Computed values

Q: What does DFT (r2SCAN) give for V2Sc2Ge2N in I4/mmm?
A: The bulk modulus K is 111 GPa.

Q: What does DFT (r2SCAN) give for In6Ir5La7Ge3 in P-6?
A: The DOS at EF is 0.77 per eV per atom.

Q: What does DFT (r2SCAN) give for FeVTi in Cmcm?
A: The Ti 3d partial density of states at the Fermi level per eV per Ti atom is 0.49, the V 3d partial density of states at the Fermi level per eV per V atom is 0.59 and the Fe 3d partial density of states at the Fermi level per eV per Fe atom is 0.38.

Q: What does DFT (r2SCAN) give for GaCu5Ni2 in Pbam?
A: The electron occupation of the 4p subshell per gallium atom is 2.7 and the occupied Ga 4p band centre relative to EF is -4.43 eV.

Task: estimate the DFT (r2SCAN) result for La3InGe in Fmmm.
Answer: La 5d partial density of states at the Fermi level per eV per La atom 0.74, La 4f partial density of states at the Fermi level per eV per La atom 0.098, In 5s partial density of states at the Fermi level per eV per In atom 0.030, In 5p partial density of states at the Fermi level per eV per In atom 0.35, Ge 4s partial density of states at the Fermi level per eV per Ge atom 0.015 and Ge 4p partial density of states at the Fermi level per eV per Ge atom 0.22

Task: estimate the r²SCAN+rVV10 result for IrBa3Cl2 in C2/m.
Answer: real part of the dielectric function at 633 nm 9.1 and ε2 at 633 nm 2.4

Q: What does DFT (r2SCAN) give for Ra2CmF8 in C2/m?
A: The electron effective mass along the b axis is 3.6 m₀ and the electron effective mass along c is 5.7 m₀.

Q: What does DFT (r2SCAN) give for CrAlCe3S7 in P63?
A: The magnitude of the Cr quadrupole coupling constant is 2.09 MHz and the Cr NQR frequency ν_NQR (highest line) is 1.05 MHz.

Q: What does r²SCAN+rVV10 give for Ag2Te in P-3m1?
A: The average atomic basin volume of silver from Bader analysis is 19.1 Å3 and the average atomic basin volume of tellurium from Bader analysis is 32.4 Å3.

Q: What does r²SCAN shifted to the HSE06 gap give for Cu5YBa2S6 in C2/m?
A: The long-wavelength refractive index is 2.59, the electronic dielectric constant is 6.72, the 589 nm refractive index is 2.83, the Δn(λ → ∞) is 0.093, the refractive-index anisotropy at 589 nm is 0.098 and the optical absorption edge at 1 μm⁻¹ (direct transitions only) is 2.42 eV.

Q: What does DFT (r2SCAN) give for IrRhB in P21/m?
A: The volume per atom is 11.8 Å³ per atom.

Q: What does DFT (r2SCAN) give for Rh4HfSc5 in P4/mmm?
A: The E_form is -0.83 eV/atom.

Task: estimate the DFT (r2SCAN) result for GaZn7Ca2 in P-4m2.
Answer: worst-axis ρ0λ 15.7 ×10⁻¹⁶ Ω m²

Task: estimate the DFT (r2SCAN) result for Sc4SiSe3 in P2/c.
Answer: electron occupation of the 3d subshell per scandium atom 1.9, occupied Sc 3d band centre relative to EF -3.08 eV, electron occupation of the 3p subshell per silicon atom 3.4, occupied Si 3p band centre relative to EF -2.33 eV, electron occupation of the 4p subshell per selenium atom 4.8 and occupied Se 4p band centre relative to EF -4.87 eV

Task: estimate the DFT (r2SCAN) result for AlCuBaP2 in Cmme.
Answer: ⟨q_Bader⟩(Ba) 1.42 e, ⟨q_Bader⟩(Cu) 0.13 e, ⟨q_Bader⟩(Al) 2.15 e and ⟨q_Bader⟩(P) -1.85 e

Task: estimate the DFT (r2SCAN) result for GaPtRhMn in I-4m2.
Answer: L* value 81, redness (a*) -1, colour coordinate b* -1 and CIELAB chroma C* 2